Compound, Symmetry, Case, Functional, Remark, Result
β-Si3N4(0001) substrate with reactive-site densities of 6.0 NH2/nm² and 6.0 NH/nm², -, "reaction Cr(CO)6 → Cr(CO)5* + CO (neutral ligand's displacement), cell cross-section 1.50 nm² parallel to the surface", transition-state theory on RPBE//r²SCAN+rVV10, not checked against measurements, "log10 of the rate of crossing the barrier in s⁻¹ (from the gas at 1 Torr, per free site, 100 °C) -26.3; log10 of the rate of crossing the barrier in s⁻¹ (from the gas at 1 Torr, per free site, 200 °C) -20.4; log10 of the rate of crossing the barrier in s⁻¹ (from the gas at 1 Torr, per free site, 300 °C) -16.5; log10 of the rate of crossing the barrier in s⁻¹ (from the gas at 1 Torr, per free site, 400 °C) -13.8"
2H-MoS2, -, point defect Cr_{Mo}, HSE06 hybrid DFT, less sure for a partly filled d or f shell; this method missed its lab check, transition level below conduction band (0/-1) 0.51 eV
bromellite (BeO), -, "Zn hopping between interstitial positions, path: the lowest for long-range travel within one plane, charge 0", r2SCAN meta-GGA, a rival form or path lies close; it may have changed its form; not checked against measurements, migration barrier at -2% biaxial strain in the (001) plane 1.320 eV
h-BN, -, "Mg_{B}–C_{B}, at the measured lattice, charge +1, spin 1/2, about C1 symmetry, nucleus: Mg with 4 N at 1.94 to 2.14 Å, part of the defect, 1.97 Å from the atom with the most spin", DD-PBE0 on HSE06 geometries, -, quadrupole coupling eQVzz/h of ²⁵Mg -8.82 MHz; net spin on the atom (in its Voronoi cell) 0.001 electrons
Zn_i near the a-Al2O3/a-InGaZn4O7 interface, -, "1.9 Å into the amorphous InGaZn4O7 from interface 1, bonded to 4 O at charge +2", r2SCAN meta-GGA, one site in one model; shallow levels aren't counted; includes a wider rearrangement of the stack; the defect moves or rebonds away from this site, stable charge across the gap of amorphous InGaZn4O7 2 e
bare Mo(110), -, "reaction Cu(acac)2 → Cu(acac)* + acac* (dissociative adsorption), 1.12 nm² cell", r²SCAN+rVV10, not checked against measurements; a bond of the adsorbed molecule has already changed, adsorption energy before reaction (negative if bound) -5.87 eV
alpha-quartz SiO2, -, "Na_{i}–Al_{Si}, charge +1, spin 1/2, about C1 symmetry, nucleus: Si with 4 O at 1.59 to 1.68 Å, 1.68 Å from the atom with the most spin", HSE06 hybrid DFT, "HSE06, which gave the structure, may spread the hole too far; the isotropic part lacks core polarization", isotropic ²⁹Si hyperfine coupling a 24.4 MHz; axial ²⁹Si hyperfine coupling b (A∥ = a + 2b) -0.65 MHz
zincblende SiC, -, "V_{C}–P_{Si}, 3C polytype, charge 0, spin 1/2, about Cs symmetry, nucleus: Si with 3 C at 1.87 to 1.89 Å, with the most spin", PBEsol on HSE06 geometries, another electronic state than HSE06's; the isotropic part lacks core polarization, isotropic ²⁹Si hyperfine coupling a -77.5 MHz; axial ²⁹Si hyperfine coupling b (A∥ = a + 2b) -10.3 MHz
gaseous InCl2(iPr-amd)⁻, -, "doublet, anion of: dichloro(N,N'-diisopropylacetamidinato)indium", ωB97X-D3(BJ), -, zero-point energy 6.701 eV
zincblende GaP, -, "V_{P}–Zn_{Ga}, charge 0, atom: Zn with 3 P at 2.29 Å, part of the defect", r²SCAN ΔSCF, "such values missed their lab check, which had only other elements; one k-point can split like atoms by about 0.3 eV", core-level Zn 2p binding-energy shift (relative to Zn on Ga's site at charge -1) 0.89 eV; initial-state part of the Zn 2p shift (relative to Zn on Ga's site at charge -1) 0.73 eV; final-state (screening) part of the Zn 2p shift (relative to Zn on Ga's site at charge -1) 0.16 eV
amorphous In-Ga-Zn oxide (In:Ga:Zn = 1:2:1), -, "O atom (bonded to 1 In, 1 Ga and 1 Zn; 3.54 Å from the defect) at an O vacancy (charge +2; the missing O was bonded to 2 Ga and 1 Zn; nearest metals Zn at 2.1 Å, Ga at 2.3 Å, Ga at 2.9 Å, Ga at 3.0 Å and Zn at 3.7 Å)", r2SCAN meta-GGA, such values missed their lab check; a learned potential made the glass, quadrupole coupling C_Q of ¹⁷O 5.35 MHz; field-gradient asymmetry η 0.55
ZrSiO4, I41/amd, "F on O's site next to interstitial H, charge 0, C1 symmetry, local vibrational mode: the highest of 4, mainly a stretch of Si-H", HSE06 at r²SCAN's lattice, -, harmonic wavenumber 2378 cm-1
SiH2Cl2 on AlN(0001) with F:top-Al = 3:4, -, "molecular adsorption, coverage 1.00 nm⁻²", RPBE-D3//r²SCAN+rVV10, "not checked against measurements; the slab has an unscreened polarization field; at best metastable, as a reacted form is lower in r2SCAN+rVV10; a bond of the surface opens", adsorption energy (negative if bound) -1.31 eV
amorphous InGaZnO4 (a-InGaZnO4), -, "In atom (bonded to 6 O; 3.50 Å from the defect) at an O vacancy (charge +2; the missing O was bonded to 2 In and 2 Ga; nearest metals In at 2.2 Å, Ga at 2.3 Å, Ga at 2.4 Å, In at 2.7 Å and Ga at 3.3 Å)", LAK on r²SCAN geometries, "such values missed their lab check, which had only other elements; a learned potential made the glass", quadrupole coupling C_Q of ¹¹⁵In 178 MHz
"graphene (free-standing) with a divacancy whose 4 rim atoms are O instead of C, plus one H atom", -, -, RPBE-D3(0) on r²SCAN+rVV10 geometries, barely checked against measurements, "binding energy (at its deepest site, against the free atom, positive if bound) 2.15 eV; energy relative to ½ H2 (at its deepest site) 0.13 eV; energy relative to an adatom on the pristine sheet (at its deepest site) -1.32 eV"
zincblende AlAs, -, "Ca hopping between interstitial positions, path: the lowest for long-range travel, charge +2", DFT (PBEsol), not checked against measurements, migration barrier 1.40 eV; migration volume (positive if pressure raises the barrier) 6.6 Å³; slope of the migration barrier with tensile biaxial strain in the (001) plane -30 meV/%; slope of the migration barrier with tensile strain under uniaxial stress along [110] (minimum over orientations) -58 meV/%; slope of the migration barrier with tensile strain under uniaxial stress along [110] (maximum over orientations) 29 meV/%
clean Co(0001) single-crystal surface, -, "ordered monolayer of the thiol C18H38S (R-SH → RS* + ½ H2, R = octadecyl), 4.76 molecules/nm², 1 per cell", rev-vdW-DF2, not checked against measurements; uncertain by about 0.2 μB, change in the ferromagnetic slab's spin moment on coating -0.7 μB per molecule
amorphous indium zinc oxide with an atomic In:Zn ratio of 1:2, -, "Zn atom (bonded to 5 O at 2.02 to 2.19 Å), melt-quench model no. 6, without defects", LAK on r²SCAN geometries, such values missed their lab check; a learned potential made the glass, quadrupole coupling C_Q of ⁶⁷Zn 21.0 MHz
entrance-channel complex of the gas-phase MoCl4 + H2O2 → Mo(OOH)Cl3 + HCl protolysis, -, S = 1, ωB97X-D3(BJ), -, H-Cl distance (bond that the reaction forms) 2.30 Å; H-Cl Mayer bond order (bond that the reaction forms) 0.07
amorphous indium gallium oxide with an atomic In:Ga ratio of 3:1, -, "O atom (bonded to 4 In; 2.60 Å from the defect) at an O vacancy (charge 0; the missing O was bonded to 4 In; nearest metals In at 1.8 Å, In at 2.0 Å, In at 2.4 Å, In at 2.6 Å and In at 3.3 Å)", HSE06 on r²SCAN geometries, such values missed their lab check; a learned potential made the glass; it may ionize in a larger cell, quadrupole coupling C_Q of ¹⁷O -2.25 MHz
Ga-doped Σ7 (21-30)[0001] symmetric tilt grain boundary of hcp Ru, -, Γ = 1/0.61 atoms/nm², r2SCAN meta-GGA, this method missed its lab check, segregation energy from a substitutional site in bulk Ru (negative if bound) (most stable site) -0.88 eV
w-InN, -, point defect Br_{N}, HSE06 hybrid DFT, a further charge may be stable; this method missed its lab check, highest stable charge 2 e; lowest stable charge 0.00 e
monoclinic (P21/c) Hf0.5Zr0.5O2 with La on 9.38% of the cation sites and V on 9.38% of the cation sites, -, "stress-free, one quasi-random Hf13Zr13La3V3O64 cell", DFT (PBEsol), not checked against measurements, shortest edge of the pseudocubic cell 5.138 Å; middle edge of the pseudocubic cell 5.192 Å; longest edge of the pseudocubic cell 5.370 Å
interstitial H near the interface of nitrided SiO2 on Si0.75Ge0.25(110) strained to Si, -, "in Si0.75Ge0.25, 9.5 Å from interface 1, bonds to 2 Si in charge state +1, to 1 Si in charge state -1", TASK, one site in one model; the same calculation in HSE06 missed its lab check, transition level above valence band of Si0.75Ge0.25 (+1/-1) 0.36 eV